First-principles data

intermediate species in the vapor-phase ligand exchange of RhF6 with Zn(C2H5)2 producing Rh(C2H5)F5 and Zn(C2H5)F, quartet, whose only reacting bonds are the old Zn-C and the new Zn-F / ωB97X-D3(BJ) / Rh-F distance (bond that the reaction breaks): 4.69 Å / Rh-F Mayer bond order (bond that the reaction breaks): 0.00 / Zn-C distance (bond that the reaction breaks): 2.31 Å / Zn-C Mayer bond order (bond that the reaction breaks): 0.38 / Rh-C distance (bond that the reaction forms): 4.07 Å / Rh-C Mayer bond order (bond that the reaction forms): 0.00